First-principles data

Calculations on CS2 in P42/mnm with r2SCAN+rVV10+SOC (remark: doubtful) yield a hole mass (harmonic mean over directions) of 1.173 m_e.
Calculations on SnSiO3 in R3m with BLYP+D3(BJ) (remark: doubtful) yield a hole mass (harmonic mean over directions) of 0.435 m_e, a shear modulus (Hill average) of 124.4 GPa, a Young's modulus (Hill average) of 309.6 GPa, a highest zone-centre vibration of the computed cell of 769.8 cm⁻¹, a Poisson's ratio (Hill average) of 0.244 and a longitudinal speed of sound in a polycrystal of 7.642 km/s.
With r²SCAN, we obtain for wolframite-type gallium niobate (remark: doubtful) a hole mass (harmonic mean over directions) of 2.133 m_e.
With HSE, we obtain for RhSrBaH5 in Imm2 (uniaxial strain ε = +1.2% along [100]) (remark: doubtful) a hole mass (harmonic mean over directions) of 1.674 m_e.